{"formula": "marcasite-type RuN2", "case": "Pt at infinite dilution", "xc": "r²SCAN", "solution energy of Pt [eV]": 0.63, "solution energy of Pt at the solubility limit [eV]": 0.70, "lattice volume change per dissolved platinum atom [Å³]": 1.2}
{"formula": "Zr5Si4", "sg": "P41212", "case": "dilute Pt solute", "xc": "r²SCAN", "solution energy of Pt [eV]": -0.71, "solution energy of Pt at the solubility limit [eV]": 1.03, "lattice volume change per dissolved platinum atom [Å³]": 4.3}